DFT results

[DFT (PBEsol)] SrNiRuGe₂ [#119], +1.6% biaxial strain in the (100) plane, other dimensions held: N(E) within ~0.2 eV of E_F = 0.396 states/eV per atom, total energy per atom referenced to zero strain = 5.111 meV atom⁻¹, mean biaxial stress (tension positive) = 2.888 GPa